Computed values

Calculations on the Ca2Pt7AlP3 (116) surface (I-4m2) with the study of adsorption in HSE06+D4 (starting from r2SCAN's structures) yield a ΔE_ads(CO) at the HSE06-D4 level of -1.88 eV.

With the study of adsorption in HSE06+D4 (starting from r2SCAN's structures), we obtain for the La2Pd4Cu3 (010) surface (Cmce) a ΔE_ads(CO) at the HSE06-D4 level of -1.25 eV.

Calculations on the chalcopyrite CdSnP2 (001) surface with the study of adsorption in HSE06+D4 (starting from r2SCAN+rVV10's structures) yield a ΔE_ads(CO) at the HSE06-D4 level of -0.31 eV.

With the study of adsorption in HSE06+D4 (starting from r2SCAN's structures), we obtain for the TiWB (111) surface (Cmcm) a ΔE_ads(CO) at the HSE06-D4 level of -3.039 eV.

With the study of adsorption in HSE06+D4 (starting from r2SCAN+rVV10's structures), we obtain for the CsTaI6 (11-1) surface (C2/c) a ΔE_ads(CO) at the HSE06-D4 level of -0.26 eV.

With the study of adsorption in HSE06+D4 (starting from r2SCAN's structures), we obtain for the Pt5Ga3 (221) surface (Cmmm) a ΔE_ads(CO) at the HSE06-D4 level of -1.75 eV.

Calculations on the CuTaF6 (01-12) surface (R-3) with the study of adsorption in HSE06+D4 (starting from r2SCAN+rVV10's structures) yield a ΔE_ads(CO) at the HSE06-D4 level of -1.12 eV.

Calculations on the NbW7 (110) surface (Im-3m) with the study of adsorption in HSE06+D4 (starting from r2SCAN's structures) yield a ΔE_ads(CO) at the HSE06-D4 level of -2.647 eV.